{"formula": "Sc6Si2SnTe3", "sg": "C2/m, monoclinic", "xc": "r2SCAN", "density [g/cm³]": 4.760, "mean distance to the nearest neighbour [Å]": 2.798, "lattice constant a [Å]": 7.026, "lattice constant b [Å]": 12.16, "lattice constant c [Å]": 7.151, "β of the conventional cell [°]": 109.1}